DFT results

YBi2O4Br (P4/mmm, tetragonal), S_Br center, substituted fraction x = 1/4 by PBEsol -> lattice constant a 3.851 Å, lattice constant c 8.956 Å, mean distance from the doped site to its 20 nearest neighbours 3.578 Å, change in volume per atom -2.171 %
cubic Laves phase CaAl2, V_Al⁰ center, 24-site supercell by PBEsol -> density of states within about 0.4 eV of the Fermi level 0.499 states/eV per atom